DFT results

## LiCuZr4S8 (I-4m2), neutral antisite Cu on the S sublattice (Cu_S) (next to 1 Li and 3 Zr), 28-atom supercell, referenced to the pure elements
GGA-PBE results
E_f: 3.94 eV

## claudetite (As2O3) (P21/c)
PBE+D3(BJ) results
theoretical direct band gap: 3.898 eV
experiment: band gap 4.0 eV (monoclinic)

## cubic AlN (F-43m), neutral H at an interstitial site (H_i), 54-atom supercell
GGA-PBE results
remark: doubtful
net spin magnetic moment per cell: 0.333 Bohr magnetons
maximum site-projected spin moment: 0.001 Bohr magnetons

## Cd3F2Cl4 (I4/mmm)
GGA-PBE results
density: 3.363 g cm⁻³
average nearest-neighbor distance ⟨d_NN⟩: 2.362 Å
unit-cell parameter a: 7.724 Å
cell length c: 8.558 Å
Cl–neighbour distance averaged over the 3 closest atoms: 2.672 Å

## Hf2CSn MAX phase, neutral antisite Sn on the Hf sublattice (Sn_Hf), 32-atom supercell, referenced to the pure elements
r2SCAN meta-GGA results
E_f: 4.60 eV

## In2GaAsSb2 (P3m1), Zn at the In position (Zn_In) (next to 3 As and 1 Sb), substitution level 1/8
DFT-LDA results
substitutional energy: 0.35 eV

## Rb3KSe2Br12 (P-4m2)
GGA-PBE results
electron effective mass: 0.42 mₑ

## Ti5MoN6(1 0 0) surface (C2/m), film thickness 4.5 Å
r2SCAN meta-GGA results
E_vac − E_F: 3.23 eV